Simulation summary

HSE06 on r²SCAN geometries run on a-InGaZnO4 (cooling rate 270 K/ps), O atom (neighbours Ga at 1.80 Å (which has 4 O), Zn at 1.94 Å (4 O), Zn at 1.96 Å (4 O); 2.43 Å from the defect) at interstitial H (charge 0; as H on metal; nearest metals Zn at 1.8 Å, Ga at 2.3 Å, Zn at 2.4 Å, Ga at 2.5 Å and Ga at 3.3 Å) (remark: a learned potential made the glass; the structure isn't a minimum in HSE06; this form is never the stable one in HSE06) finished: isotropic ¹⁷O hyperfine coupling = -31.0 MHz, principal ¹⁷O hyperfine value (smallest in size) = -16.7 MHz, principal ¹⁷O hyperfine value (middle in size) = -16.9 MHz, principal ¹⁷O hyperfine value (largest in size) = -59.3 MHz